First-principles data

r2SCAN+U run on CoO [Pbca] finished: formation energy from the elements = -1.19 eV per atom; vs lab value: CoO (Fm-3m): formation enthalpy -237.9 kJ/mol
PBE run on Ce₂Ni₅Zn₂ [R3̄m] finished: formation energy from the elements = -0.36 eV per atom
r2SCAN run on YNiTl2 [Cmcm] finished: formation energy from the elements = -0.23 eV per atom
r2SCAN run on Cr₂WMoO₈ [C2] finished: formation energy from the elements = -2.11 eV per atom